Calculated properties

Calculations on orthorhombic Ga<sub>5</sub>Si<sub>2</sub>As<sub>5</sub>Te<sub>4</sub> (space group C222) with r²SCAN+rVV10 yield a density of 5.14 g/cm³, an energy above competing phases of 38 meV/atom and a cohesive energy of 3.41 eV/atom.